Calculated properties

Formula  Space group  System  Method  Remark  Result
W at the [1-100](11-24) STGB in hcp Ru (tilt axis [1-100], boundary plane (11-24))  -  one Ru atom replaced by solute per 0.65 nm² of GB, 1.8 Å from the boundary plane  DFT (r2SCAN)  this method missed its lab check  segregation energy from a substitutional site in bulk Ru (negative if bound) -0.10 eV
monoclinic indium gallium zinc oxide (InGaZnO4)  #10  H–O complex (H_i–O_i), Ga and Zn ordered in rows, charge 0, spin 1/2, about C1 symmetry, nucleus: Ga with 5 O at 1.84 to 2.17 Å, 3.58 Å from the atom with the most spin  DD-PBE0 on HSE06 geometries  this charge is never the stable one; the isotropic part lacks core polarization  isotropic ⁶⁹Ga hyperfine coupling a -18.8 MHz; axial ⁶⁹Ga hyperfine coupling b (A∥ = a + 2b) 2.15 MHz
gaseous SiBr(OMe)3⁺  -  doublet, cation of: bromotrimethoxysilane  ωB97X-D3(BJ)  -  lowest Hirshfeld spin population on one methoxo ligand 0.00; highest Hirshfeld spin population on one methoxo ligand 0.43
monoclinic HfO2  P21/c  Se on O's site, on the O site with 4 Hf neighbours at a mean 2.20 Å, net spin 1 μB at charge +5 and 0 μB at charge +4  hybrid DFT (HSE06)  it has rearranged away from the named sites; one charge is never the lowest (negative U); an unsure charge correction; the host also self-traps holes; such barriers missed their lab check, and real ones can be far lower  classical capture barrier from the configuration-coordinate curves (hole capture at charge +4) 0.19 eV; Marcus capture barrier (hole capture at charge +4) 0.19 eV
Si-terminated PtSi(011) surface with one Si atom at 3.1 Å depth replaced by Ga  -  unit cell with b < a < c  r2SCAN+rVV10 on rescaled rev-vdW-DF2 geometries  the same calculation in rev-vdW-DF2 missed its lab check on pure metals  substitution energy (Ga taken from gaseous GaH3 minus 3/2 H2, Si returned to solid Si) -1.82 eV; segregation energy (from the like site 5.1 Å deep, negative if this site is favored) 0.05 eV
free pair of neutral calcium and hafnium atoms  -  lowest-energy state found, with respect to the isolated atoms  scalar-relativistic CCSD(T)  not checked against measurements; lacks spin-orbit coupling, which matters here  interaction energy (1 Å apart) 142.1 eV; interaction energy (1.1 Å apart) 93.44 eV; interaction energy (1.2 Å apart) 62.27 eV; interaction energy (1.3 Å apart) 42.16 eV; interaction energy (1.4 Å apart) 28.78 eV; interaction energy (1.5 Å apart) 19.78 eV
α-cristobalite SiO2(101) with 4.9 single silanols per nm²  -  band of the O-H stretch of weakly hydrogen-bonded OH bonded to Si (4 modes per cell), 1.6 nm² cell  rev-vdW-DF2  -  mean length of the stretching bonds 0.981 Å
hydrogen-terminated silicon (111) with one Si-H bond per top-layer atom  -  etch step (*Si)GeH(OH)2 → *Si(OH) + GeH(OH)(g) (GeH(OH) leaving), simulation box with 1.15 nm² in-plane area  RPBE//r2SCAN+rVV10  r2SCAN+rVV10 missed its lab check on barriers  activation barrier 1.15 eV; overall barrier (largest rise from any state to a later one, desorption included) 1.15 eV
a-InGaZnO (In:Ga:Zn = 1:3:2)  -  In atom (with a share of the trapped electrons; neighbours O at 2.10, 2.13, 2.21 and 2.39 Å; nearest metal In at 2.90 Å; 1.77 Å from the defect) at an O vacancy holding one H (charge -1; as H on metal; the missing O was bonded to 2 In and 1 Ga; nearest metals In at 1.4 Å, In at 1.8 Å, Ga at 2.3 Å, Zn at 3.4 Å and Zn at 3.4 Å)  HSE06 on r2SCAN geometries  such values missed their lab check, which had only other elements; a learned potential made the glass; metals trap two of the electrons, and in HSE06 such forms are almost never as stable as charge +1  quadrupole coupling C_Q of ¹¹⁵In -239 MHz; field-gradient asymmetry η 0.72
β-platinous iodide  -  -  r2SCAN+rVV10//rev-vdW-DF2  on a k-mesh that can miss the band edges  calculated band gap 1.33 eV
Mo(CO)3/Mo(321)  -  -  optB88-vdW//rev-vdW-DF2  the same calculation in rev-vdW-DF2 missed its lab check  formation energy (against Mo(s), CH4(g), H2O(g) and H2(g)) 1.78 eV
*CH3NHCH2 → *CH3NHCH + *H over Co(0001)  -  -  RPBE//rev-vdW-DF2  not checked against measurements  reaction energy (each species adsorbed separately) -0.01 eV